{"formula": "Li7NbO6", "sg": "R3", "case": "Nb on Li's site, site 3a at 0 0 0", "xc": "DD-RSH-CAM", "remark": "The perfect crystal gains by a distortion that a defect or a carrier set off in another calculation, so it is probably unstable at 0 K, and these numbers are for the undistorted form", "(4+/3+) CTL above the VBM [eV]": 3.32, "(4+/3+) CTL below the CBM [eV]": 3.95, "(-/2-) CTL above the VBM [eV]": 6.82, "(-/2-) CTL below the CBM [eV]": 0.45}